## reaction Ir(EtCp)* + O* → Ir* + cyclo[C(CH2CH3)(O)CHCHCHCH]* on Ir(100)
harmonic transition-state theory on rev-vdW-DF2 results
remark: this method missed its lab check on barriers; only an estimate, as no saddle converged
log10 of the forward rate constant in s⁻¹ (200 °C, per site at unit coverages): -16.2
log10 of the forward rate constant in s⁻¹ (300 °C, per site at unit coverages): -11.3
log10 of the forward rate constant in s⁻¹ (400 °C, per site at unit coverages): -7.8
log10 of the backward rate constant in s⁻¹ (300 °C, per site at unit coverages): -3.9

## reaction Ru(CH2CHCH2)2(cod)* → Ru(CH2CHCH2)(CH2CCH2)(cod)* + H* on Ru(0001) precovered with 1.9 CH2CHCH2 per nm², 1.59 nm² cell, cod: 1,5-cyclooctadiene
harmonic transition-state theory on RPBE//rev-vdW-DF2 results
remark: may be too fast, as any rise to the separated fragments isn't counted; the reactant is unbound in this method, so this means little
log10 of the forward rate constant in s⁻¹ (200 °C): 6.6
log10 of the forward rate constant in s⁻¹ (300 °C): 7.8
log10 of the forward rate constant in s⁻¹ (400 °C): 8.7

## the reaction MoCp2Cl2* → MoCp2Cl* + Cl* on Mo(110) precovered with 9.1 NH per nm², 1.75 nm² cell
harmonic transition-state theory on optB88-vdW//rev-vdW-DF2 results
remark: the same calculation in rev-vdW-DF2 missed its lab check on clean surfaces' barriers; the layer rearranges into a higher form than its reference, and a lower one may exist; an adsorbed state may be short-lived; the layer has a lower arrangement that the search missed; may be too fast, as any rise to the separated fragments isn't counted
log10 of the forward rate constant in s⁻¹ (200 °C): 12.1
log10 of the forward rate constant in s⁻¹ (300 °C): 12.2
log10 of the forward rate constant in s⁻¹ (400 °C): 12.3

## cyclo[CCHCH(O)CHCH]* + * → cyclo[CCCHCH(O)CH]* + H* over Rh(100)
harmonic transition-state theory on r²SCAN+rVV10//rev-vdW-DF2 results
remark: the same calculation in rev-vdW-DF2 missed its lab check on barriers
log10 of the forward rate constant in s⁻¹ (200 °C): 8.2
log10 of the forward rate constant in s⁻¹ (300 °C): 9.1
log10 of the forward rate constant in s⁻¹ (400 °C): 9.8
log10 of the backward rate constant in s⁻¹ (300 °C, per site at unit coverages): 8.5